gas-phase reaction e + Mo(CO)₅ → CO⁺ + Mo(CO)₄ + 2e
functional: ωB97M-V//ωB97X-D3(BJ)
remark: not checked against measurements
thermochemical threshold at 0 K: 15.71 eV

dissociative electron attachment to gas-phase MoFCl₄ yielding MoFCl₃⁻ + Cl
functional: CCSD(T)//ωB97X-D3(BJ)
remark: not checked against measurements; a large triples correction
thermochemical threshold at 0 K: -0.62 eV

the gas-phase dissociative electron attachment e⁻ + SiMe(NCO) → SiMe⁻ + NCO
functional: r2SCAN-D4//ωB97X-D3(BJ)
remark: not checked against measurements
thermochemical threshold at 0 K: 3.69 eV

the gas-phase dissociative electron attachment e⁻ + RuH(PF3) → Ru(PF3) + H⁻
functional: PBE0-D3(BJ)//ωB97X-D3(BJ)
remark: not checked against measurements
thermochemical threshold at 0 K: 2.15 eV

the gas-phase dissociative ionization e⁻ + InMeF2 → InF2 + CH3⁺ + 2 e⁻
functional: B2GP-PLYP-D3(BJ)//ωB97X-D3(BJ)
remark: not checked against measurements
thermochemical threshold at 0 K: 12.45 eV

gas-phase dissociative electron attachment e⁻ + Et2O → CH3CH2OCH2CH2 + H⁻, parent molecule: diethyl ether
functional: ωB97M-V//ωB97X-D3(BJ)
remark: not checked against measurements
thermochemical threshold at 0 K: 3.55 eV

electron-induced dipolar dissociation of gaseous SiFClBr into Cl⁻ and SiFBr⁺
functional: ωB97M-V//ωB97X-D3(BJ)
remark: not checked against measurements
thermochemical threshold at 0 K: 8.93 eV

gas-phase dissociative ionization e⁻ + GeEt2Cl2 → GeEtCl2⁺ + C2H5 + 2 e⁻
functional: PBE0-D3(BJ)//ωB97X-D3(BJ)
remark: not checked against measurements
thermochemical threshold at 0 K: 10.62 eV

the gas-phase ion-pair formation e⁻ + RuOBr4 → RuBr4⁺ + O⁻ + e⁻
functional: PBE0-D3(BJ)//ωB97X-D3(BJ)
remark: not checked against measurements
thermochemical threshold at 0 K: 10.69 eV

e + HCNH → H + HNC+ + 2e (dissociative ionization, gas phase), parent molecule: iminomethyl radical
functional: r2SCAN-D4//ωB97X-D3(BJ)
remark: not checked against measurements
thermochemical threshold at 0 K: 13.50 eV

the gas-phase ion-pair formation e⁻ + TaF3 → TaF2⁺ + F⁻ + e⁻
functional: r2SCAN-D4//ωB97X-D3(BJ)
remark: not checked against measurements
thermochemical threshold at 0 K: 11.21 eV

gas-phase dissociative ionization e⁻ + BH2Et → BHEt⁺ + H + 2 e⁻
functional: B2GP-PLYP-D3(BJ)//ωB97X-D3(BJ)
remark: not checked against measurements
thermochemical threshold at 0 K: 11.16 eV